{"formula": "Co4 Ni15 V1", "sg": "P4/mmm", "xc": "r2SCAN meta-GGA", "volume [Å^3/atom]": 10.7}